Calculated properties

| crystal | symmetry | method | result |
|---|---|---|---|
| SrLaMg2Ru | P4/mmm | r²SCAN | formation enthalpy -0.11 eV/atom |
| MnHfO4 | P2/c | r²SCAN+U | average net Bader charge per Mn atom 2.04 e; average net Bader charge per Hf atom 2.75 e; average net Bader charge per O atom -1.20 e |
| C12H10Br2N2Zn | P-1 | r²SCAN+rVV10 shifted to the HSE06 gap | refractive index at 589 nm for light polarized at 46° to b 1.84; refractive index at 589 nm at 48° to the c axis 2.00; index of refraction at 589 nm along a principal axis tilted 30° from a 2.21 |
| Rb2TcBr6 | Fm-3m | r²SCAN+rVV10 | formation enthalpy -1.31 eV/atom |